Calculated properties

DFT-r2SCAN predicts that tetragonal ErSF (P4/nmm) has a first-neighbor distance r(Er–F) of 2.41 Å and a first-neighbor distance r(Er–S) of 2.77 Å.
DFT-r2SCAN gives Ca4RuSn (C2/c) a shortest Ru–Ru distance of 2.84 Å, a first-neighbor distance r(Ca–Ru) of 2.97 Å and a first-neighbor distance r(Ca–Sn) of 3.31 Å.
DFT-r2SCAN predicts that orthorhombic Ta13Nb3 (Amm2) has a shortest Nb–Nb distance of 2.85 Å and a first-neighbor distance r(Ta–Nb) of 2.85 Å.
DFT-r2SCAN gives monoclinic Ti3AuC (P2_1/m) a first-neighbor distance r(Ti–C) of 2.08 Å and a first-neighbor distance r(Ti–Au) of 2.75 Å.